Task: estimate the r2SCAN+D3(BJ) result for MoTaS₄ (space group Pc, No. 7).
Answer: formation energy -1.17 eV/atom

Q: What does PET-OMat-S (machine-learned potential) give for Au2Cu3InSn6 (space group R-3)?
A: The formation energy is -0.06 eV/atom.

Q: What does r²SCAN give for Ca4Pt3Ag (space group R-3m)?
A: The formation energy is -0.80 eV/atom.

Task: estimate the PET-OMat-S (machine-learned potential) result for Mg4Au3Ga (space group P4/mmm).
Answer: formation energy -0.50 eV/atom

Task: estimate the PET-OMAD-S (machine-learned potential) result for LaY3Hf3 (space group Amm2).
Answer: formation energy 0.16 eV/atom

Task: estimate the r2SCAN+D3(BJ) result for Ni₂SeS₃ (space group P3̄m1, No. 164).
Answer: formation energy -0.40 eV/atom

Task: estimate the SevenNet-l3i5 (machine-learned potential) result for CoIr₂Ru₃ (space group P3̄m1, No. 164).
Answer: formation energy 0.10 eV/atom

Task: estimate the PBEsol result for Ti₂La₂SiO₉ (space group C2/m, No. 12).
Answer: formation energy -3.35 eV/atom

Task: estimate the LDA result for Mg₂SrF₆ (space group P3̄1m, No. 162).
Answer: formation energy -3.96 eV/atom

Q: What does r²SCAN give for Pd₂Ni₄Co₆Fe₃ (space group Cm, No. 8) (remark: doubtful: it includes the strain energy of another functional's geometry)?
A: The formation energy is 0.05 eV/atom.

Q: What does PBEsol give for Sr2NiSbO6 (space group Fm-3m)?
A: The formation energy is -2.00 eV/atom.

Q: What does r2SCAN+D3(BJ)-ATM give for MgAg5Ga6 (space group C2/m)?
A: The formation energy is 0.01 eV/atom.

Task: estimate the HSE06 result for ZnSrSb₂ (space group I4/mmm, No. 139) (remark: doubtful: it includes the strain energy of another functional's geometry).
Answer: formation energy -0.66 eV/atom

Q: What does r²SCAN give for Al₄CuTi₅ (space group P4/mmm, No. 123)?
A: The formation energy is -0.38 eV/atom.

Task: estimate the AM05 result for Bi₃In₄SbS₈ (space group R3̄m, No. 166) (remark: doubtful: it includes the strain energy of another functional's geometry).
Answer: formation energy -0.40 eV/atom

Q: What does SG4 give for CaMgAu4In2 (space group R-3m) (remark: doubtful: it includes the strain energy of another functional's geometry)?
A: The formation energy is -0.46 eV/atom.

Q: What does r²SCAN give for LaCuIn (space group P-62m)?
A: The formation energy is -0.46 eV/atom.

Q: What does r²SCAN give for Co₃MoSi₂Ge₂ (space group P1, No. 1)?
A: The formation energy is -0.13 eV/atom.

Q: What does LAK give for Tl₄C₂Se₅S (space group P1, No. 1) (remark: doubtful: it includes the strain energy of another functional's geometry)?
A: The formation energy is -0.08 eV/atom.

Q: What does MACE-MPA-0 (machine-learned potential) give for As₉Se₄S₂ (space group P1̄, No. 2) (remark: doubtful: it includes the strain energy of another functional's geometry)?
A: The formation energy is -0.02 eV/atom.

Task: estimate the LDA result for Sc2CoSiGe (space group C2/m) (remark: doubtful: it includes the strain energy of another functional's geometry).
Answer: formation energy -0.93 eV/atom

Task: estimate the LDA result for kotulskite (PdTe) (remark: doubtful: it includes the strain energy of another functional's geometry).
Answer: formation energy -0.31 eV/atom
When it is measured, the formation enthalpy is -9 kcal/mol, or -0.195 eV/atom (298 K).

Task: estimate the PET-OMat-S (machine-learned potential) result for NiRhMg₄ (space group P4/mmm, No. 123).
Answer: formation energy -0.26 eV/atom

Q: What does HSE06 give for Ba8Zn4N4SbAs2P (space group Cm)?
A: The formation energy is -0.82 eV/atom.

Q: What does PET-OMat-S+D3(BJ) (machine-learned potential) give for InAl₂YN₄ (space group P2/m, No. 10)?
A: The formation energy is -1.00 eV/atom.

Q: What does AM05 give for Sn₆SiGe₃ (space group Imm2, No. 44) (remark: doubtful: it includes the strain energy of another functional's geometry)?
A: The formation energy is 0.06 eV/atom.

Task: estimate the PET-OMat-S+D3(BJ) (machine-learned potential) result for As4SeS3Br4 (space group Cm) (remark: doubtful: it relaxed to a cell whose proportions differ from the given one's by over 8%).
Answer: formation energy -0.44 eV/atom

Q: What does optB86b-vdW give for CrTiHfSi₂ (space group Cmmm, No. 65) (remark: doubtful: it includes the strain energy of another functional's geometry)?
A: The formation energy is -0.61 eV/atom.

Q: What does r2SCAN+D4 give for AgCuSi₄P₆ (space group Cm, No. 8)?
A: The formation energy is -0.21 eV/atom.

Q: What does r²SCAN give for Sc₂Te₃ (space group R3̄, No. 148)?
A: The formation energy is -1.46 eV/atom.

Q: What does SevenNet-l3i5 (machine-learned potential) give for CuRh₈ (space group I4/mmm, No. 139)?
A: The formation energy is 0.00 eV/atom.

Task: estimate the r²SCAN result for RbAlSe2 (space group C2/c).
Answer: formation energy -1.36 eV/atom